DFT results

Compound & System & Method & Remark & Result \\
\hline
reaction Al(N(CH3)2)3Cl* → Al(N(CH3)2)2Cl* + N(CH3)2* on Al/Cu-terminated θ-CuAl2(101) & - & rev-vdW-DF2 & this method puts whole depositions too far uphill; the surface itself rearranges & reaction energy for separately adsorbed reactants and products -0.54 eV \\
(011̄2) face of α-AlF₃ after addition of one AlF₃ formula unit & ligand transfer F* + B(CH3)3 → CH3* + BF(CH3)2, which hands CH3 to the added Al atom (originally bonded to 5 F), 1.92 nm² cell & HSE06-D3(BJ)//r2SCAN+rVV10 & not checked against measurements; the product has a lower form & energy of the separated products relative to the separated reactants 0.50 eV; E_des of the gaseous product 0.56 eV \\